compound & symmetry & theory & result \\
\hline
rhombohedral Na$_{3}$Cr$_{3}$GeO$_{8}$ & R-3m, no. 166 & r2SCAN+U & average spin moment m$_{s}$ per Cr site including the moments it induces 3 μ_B \\
triclinic AgGeF$_{6}$ & P-1, no. 2 & r²SCAN & average spin moment m$_{s}$ per Ag site including the moments it induces 1 μ_B \\
cubic FeSi$_{2}$ & Fm-3m, no. 225 & r²SCAN & average spin moment m$_{s}$ per Fe site including the moments it induces 0.97 μ_B \\
triclinic RbTcHCl$_{6}$ & P1, no. 1 & r2SCAN+rVV10 & average spin moment m$_{s}$ per Tc site including the moments it induces 3 μ_B \\
monoclinic BaAuCrTe$_{3}$ & P2$_{1}$/m, no. 11 & r2SCAN+rVV10 & average spin moment m$_{s}$ per Cr site including the moments it induces 3 μ_B \\
Sm-211 (BaSm$_{2}$CuO$_{5}$) & - & r2SCAN+U & average spin moment m$_{s}$ per Cu site including the moments it induces 1 μ_B \\
tetragonal Cu$_{4}$NiS$_{4}$ & I-42m, no. 121 & r²SCAN & average spin moment m$_{s}$ per Ni site including the moments it induces 1.5 μ_B \\
rhombohedral Ba$_{4}$LuRe$_{2}$O$_{12}$ & R-3m, no. 166 & r²SCAN & average spin moment m$_{s}$ per Re site including the moments it induces 0.49 μ_B \\